Calculated properties

the reaction Rh(acac)(cod)* → Rh(CH3C(O)CHC(CH2)O)(cod)* + H* on Rh(100), acac: acetylacetonate, cod: 1,5-cyclooctadiene by harmonic transition-state theory on rev-vdW-DF2 (remark: this method missed its lab check on barriers) -> log10(kf/s⁻¹) at 200 °C 8.0, log10(kf/s⁻¹) at 300 °C 8.7, log10(kf/s⁻¹) at 400 °C 9.3, log₁₀ of the surface reaction probability per collision from the gas phase at 300 °C 0.0
reaction Ru(CH2CHCH2)2(cod)* + O* → Ru(cyclo[CCH2CH2CHCHCH2CH2CH])(CH2CHCH2)2* + OH* on Ru(0001) precovered with 7.5 O per nm², 1.59 nm² cell, cod: 1,5-cyclooctadiene by harmonic transition-state theory on r2SCAN+rVV10//rev-vdW-DF2 (remark: the same calculation in rev-vdW-DF2 missed its lab check on clean surfaces' barriers; the barrier may be too high, as the path starts above the reactants' lowest state; may be too fast, as any rise to the separated fragments isn't counted) -> log10 of the forward reaction rate per site in s⁻¹ at unit coverages and 200 °C -6.0, log10 of the forward reaction rate per site in s⁻¹ at unit coverages and 300 °C -2.8, log10 of the forward reaction rate per site in s⁻¹ at unit coverages and 400 °C -0.6
the reaction HCOOH* → HCO* + OH* on Mo(321) precovered with 1.8 acac per nm², 1.67 nm² cell, acac: acetylacetonate by harmonic transition-state theory on optB88-vdW//rev-vdW-DF2 (remark: the same calculation in rev-vdW-DF2 missed its lab check on clean surfaces' barriers; the layer has a lower arrangement that the search missed) -> log10(kf/s⁻¹) at 200 °C 10.4, log10(kf/s⁻¹) at 300 °C 10.8, log10(kf/s⁻¹) at 400 °C 11.1, log10 kb (s⁻¹ per site, unit coverages) at 300 °C -5.9